Simulation summary

[r2SCAN+U] Ni0.75Cr0.25O [Fm-3m], disordered solid solution (remark: The cell didn't keep the structure that is given, since it was strained by 4%, so its values are those of a distorted form): average length of the nickel–oxygen bonds in this structure = 2.11 angstrom, average length of the chromium–oxygen bonds in this structure = 2.17 angstrom
[r2SCAN] FeSi0.5Rh0.5 [Pm-3m], disordered solid solution (remark: The cell didn't keep the structure that is given, since its atoms moved up to 1.6 Å from their sites and it was strained by 10%, so its values are those of a distorted form): average length of the iron–silicon bonds in this structure = 2.68 angstrom, average length of the iron–rhodium bonds in this structure = 2.78 angstrom
[r2SCAN+rVV10] Pb0.636Zn0.364S [Fm-3m], disordered solid solution (remark: The cell didn't keep the structure that is given, since its atoms moved up to 1.4 Å from their sites, so its values are those of a distorted form): average length of the lead–sulfur bonds in this structure = 3.02 angstrom, average length of the zinc–sulfur bonds in this structure = 2.83 angstrom
[r2SCAN] Zn0.756Pb0.244S [F-43m], disordered solid solution (remark: The cell didn't keep the structure that is given, since its atoms moved up to 1.6 Å from their sites and it was strained by 4%, so its values are those of a distorted form): average length of the zinc–sulfur bonds in this structure = 2.37 angstrom, average length of the lead–sulfur bonds in this structure = 2.83 angstrom